First-principles data

Formula; Symmetry; Functional; Remark; Mixing enthalpy with respect to Cmcm VO2 and Cmcm NbO2 [meV per atom]
VNb3O8; C2/m; r2SCAN-L; doubtful: it includes the strain energy of another functional's geometry; -59.19